Calculated properties

- rhombohedral RaSiCl6 in R-3m: DFT-LDA 58.4 nm reflectivity calculated with time-dependent DFT 13.9 %, 30.4 nm reflectivity calculated with time-dependent DFT 0.40 %, TDDFT absorption depth at 58.4 nm 9.1 nm, TDDFT absorption depth at 30.4 nm 202.6 nm, 1/e absorption depth at 30.4 nm normalised to that at 58.4 nm 22.3